ωB97M-V//ωB97X-D3(BJ) predicts that the gas-phase dissociation CH2FCN⁺ → CHFCN + H⁺ (parent molecule: fluoroacetonitrile) (remark: not checked against measurements) has a 0 K dissociation energy of 5.02 eV.